According to r²SCAN, AgAsO3 (space group C2/c) has a mean Bader effective charge Q_B of Ag of 0.76 e, a mean Bader effective charge Q_B of As of 2.76 e and a mean Bader effective charge Q_B of O of -1.17 e.